At the G0W0 with the Wannier-Mott model (from r2SCAN) level, Mg2ZnP2 (space group P3m1) (remark: with the binding by the Wannier-Mott model) shows a lowest G₀W₀-BSE excitation energy at Q = 0 of 2.36 eV.
According to r²SCAN, TiCoP (space group Pnma) has a formation energy from the elements of -1.1 eV per atom.
At the r²SCAN level, Ni3Si (space group P63/mmc) shows an average volume per atom of 10 Å^3/atom.
At the r²SCAN level, a KSrCeSbO6(100) slab (space group F-43m) (remark: may be polar) shows a surface energy of 1.1 J m-2.
According to r2SCAN+U, the (211) surface of Mg6MnO8 (space group Fm-3m) has a surface energy of 2.3 J m-2.
At the r2SCAN+U level, beta-VTeO4 shows a mass per unit volume of 4.95 g/cm^3 and an energy above the lowest-energy combination of other phases of 10 meV atom⁻¹.
At the r²SCAN level, HfNi5 (space group F-43m) shows a relative mass increase Δm/m_0 for the first S uptake step of 13.6 %.
At the HSE level, CaPb3Te4 (space group Cmmm) shows a calculated electronic band gap of 1.3 eV.
According to r2SCAN+rVV10, an AgCd2InS4(110) slab (space group Pmn21) has an E_vac − E_VBM of 6.0 eV.
According to r²SCAN, MnCo2Ga4 (space group P4/mmm) has a mass per unit volume of 7.85 g/cm^3, an energy above the lowest-energy combination of other phases of 31 meV atom⁻¹, an atomisation energy per atom of 3.62 eV per atom and an electronic density of states at the Fermi level N(E_F) of 0.34 per eV per atom.
At the HSE level, RaF2 (space group Fm-3m) shows a calculated electronic band gap of 8.0 eV.
At the r²SCAN level, Ti2Zn2In (space group I4/mmm) shows a net spin moment of 0.0 μ_B/atom.
At the r²SCAN level, a Mo2N(100) slab (space group I41/amd) shows a vacuum work function of 4.0 eV. Experiment gives Mo2N (phase not stated) a work function of 5.33 eV.
At the r²SCAN level, Mg2RuH6 (space group Fm-3m) shows a formation energy from the elements of -0.4 eV per atom.
At the r²SCAN level, wurtz-stannite Cu2HgSiS4 shows a net spin moment of 0.0 μ_B/atom.
According to r²SCAN, Cu2NiSiO5 (space group C2/m) has a mass per unit volume of 4.84 g/cm^3, an energy above the lowest-energy combination of other phases of 45 meV atom⁻¹ and an atomisation energy per atom of 5.04 eV per atom.
According to r²SCAN, Ti9O2N4 (space group P-3c1) has an average volume per atom of 11 Å^3/atom.
At the r²SCAN level, Al5O3N3 (space group Pmm2) shows an average volume per atom of 11 Å^3/atom.
At the r²SCAN level, SrAs2S4 (space group P1) shows a net spin moment of 0.0 μ_B/atom.
According to AFQMC on cohesion (against r2SCAN), BaSr2Br6 (space group P-31m) has a cohesive energy correction ΔE_coh from AFQMC of 0.03 eV per atom.
At the r²SCAN level, Na2IrF6 (space group P-31m) shows a net spin moment of 0.0 μ_B/atom.
At the HSE level, BaO (space group P63/mmc) shows a calculated minimum vertical gap between the valence and conduction bands of 3.49 eV. In the lab, BaO (NaCl type, Fm-3m) shows a smallest direct gap of 3.98 eV (single crystal, 2 K, direct gap at X point).
At the r²SCAN level, the (110) surface of Sc2Ni2Sn (space group Cmmm) (no spin) shows a surface energy of 1.5 J m-2.
According to r2SCAN+rVV10, Sn3Te2S (space group P-3m1) has a formation energy from the elements of -0.3 eV per atom.